MS-PBEl run on TaWS2Se2, neutral vacant selenium site (Va_Se) (next to 1 Ta and 2 W) in a sheet, supercell of 36 atoms (remark: doubtful) finished: work function φ = 5.5 eV
HSE06 run on (110)-oriented Sr2Ni3 surface (#64), slab thickness = 6.7 Å finished: work function φ = 2.7 eV